[PBEsol] zinc blende AlN co-doped with 4.17% Sr and 4.17% Sn on the cation sites, zero external stress, random alloy modelled by one Al44Sr2Sn2N48 SQS (remark: not checked against measurements): a-axis length = 4.445 Å
[r2SCAN+rVV10] bare Mo(110) surface, surface Mo atom (bonded to 10 Mo, and to C of the adsorbate; level with the adsorbate-free surface's top heavy atom; one of 2 alike) beside intact adsorbed aniline, surface coverage 0.89 nm⁻²: shortest Mo-Mo bond distance = 2.65 Å, length of the longest molybdenum–molybdenum bond = 3.16 Å, Mo–C bond length to the adsorbate = 2.48 Å
[rev-vdW-DF2] CH3CH(CH3)NC(CH3)NC(CH3)CH3* → CH3CH(CH3)NC(CH3)NC(CH2)CH3* + H* on Al/Ni-terminated NiAl(110) (remark: not checked against measurements): reaction energy relative to isolated adsorbed species, without coadsorbate interactions = -0.15 eV
[one-shot HSE06 on r2SCAN+rVV10 orbitals and geometries] unsupported 6-cation-layer (001) slab cleaved from ferroelectric o-HfO2 (Pca21), polar axis c, 1×2 cell, with 2 × (OH⁻ added on the positive face and H⁺ added on the negative face), doped with 1 Ta for Hf and 1 N for O per 52 Å² cell, dopants in the middle layers (remark: not checked against measurements): solution energy (taking up monoclinic TaON and giving off monoclinic HfO2) = 0.528 eV per Ta
[PBEsol] bare Si(001)-2×1, band of the As-H stretch of AsH2 bonded to Si (the higher in wavenumber of 2 such; one mode per cell) at the reacting site after the step AsH3(g) → AsH2* + H* (at the two atoms of one dimer (bare Si and bare Ge)), cell area 2.4 nm² (remark: the product may have lower forms): vibrational frequency in the harmonic approximation = 2065 cm⁻¹
[ωB97M-V//ωB97X-D3(BJ)] gas-phase dissociative ionization e⁻ + SbMe2(NHMe) → SbMe2 + NHMe⁺ (rearranged) + 2 e⁻ (remark: not checked against measurements): minimum energy thermochemically required for the reaction at 0 K = 8.42 eV
[r2SCAN] boron monoarsenide in F-43m, γ-line for a rigid shift of 1/2[1-10] on the (111) plane, shuffle set (remark: not checked against measurements): unstable stacking energy, atoms relaxed only perpendicular to the fault plane = 3134 mJ/m², normalised shear displacement at the peak of the γ-line, out-of-plane relaxation only = 0.5, peak restoring shear stress from the GSFE curve, normal-only relaxation = 32.08 GPa
[HSE06 ΔSCF on r2SCAN geometries] amorphous Ga2O3, O atom (neighbours Ga at 1.82 Å (which has 4 O), Ga at 1.84 Å (4 O), Ga at 2.04 Å (4 O); 2.53 Å from the defect) at an O vacancy holding two H (charge 0; as two H on metals; the missing O was bonded to 3 Ga; nearest metals Ga at 1.8 Å, Ga at 1.8 Å, Ga at 2.5 Å, Ga at 3.1 Å and Ga at 3.5 Å) (remark: not checked against measurements; a learned potential made the glass): O 1s chemical shift in binding energy, referenced to the average of all O sites in the defect-free film = -0.60 eV
[RPBE on r2SCAN+rVV10 geometries] short-circuited W(110)/wurtzite Al0.67Sc0.33N(0001)/W(110) capacitor, 8 cation monolayers, alloy ordered with zigzag chains of the minor cation, misfit taken up by straining the bcc W, atomically abrupt interfaces, no domain walls (remark: the same calculation in r2SCAN+rVV10 missed its lab check; includes any change in the interface's bonding): change in the interfacial barrier EC − EF on ferroelectric switching (P away from minus toward the electrode) = -0.49 eV
[ωB97M-V//r2SCAN+rVV10] SiH2(NHtBu)2 adsorbed on amorphous SiO2 with 4.1 OH per nm², molecular adsorbate, areal density 0.69 nm⁻² (remark: the same calculation in r2SCAN+rVV10 missed its lab check; one small patch, and a learned potential made the glass; the surface is metastable, as it has a lower form): E_slab+ads − E_slab − E_ads,free = -1.26 eV
[HSE06 ΔSCF] In-terminated InP(001)/Al2O3 heterostructure, In atom (bonded to 4 P at 2.55 to 2.56 Å; 9.4 Å into the InP from the interface) in a stack (remark: atoms' shifts narrowly missed their lab check; one small model of the interface): In 3d core-level shift with respect to the mean binding energy in the InP interior = 0.00 eV
[r2SCAN-D4//ωB97X-D3(BJ)] gas-phase reaction Si(CH3)3(N(CH3)2) + C6H5OH → Si(CH3)3(OC6H5) + HN(CH3)2, second reactant: a molecular model of a phenolic hydroxyl; surface modeled: an oxidised carbon mask, or a resist (remark: not checked against measurements; part of the path wasn't followed, so the barrier may be higher): enthalpy barrier at 298 K with respect to the free reactants on the singlet potential energy surface = 40.3 kJ/mol